Computed values

Calculations on interstitial H near the interface of nitrided SiO2 on 4H-SiC(11-20) (5.5 Å into the amorphous SiO2 from interface 1, bonded to 1 O at charge +1, bonded to 1 Si at charge -1) with r2SCAN meta-GGA (remark: one site in one model; shallow levels aren't counted; its depth differs with its charge) yield a stable charge state at the VBM of 4H-SiC of 1 e and an equilibrium charge state at EF = EC in 4H-SiC of -1 e.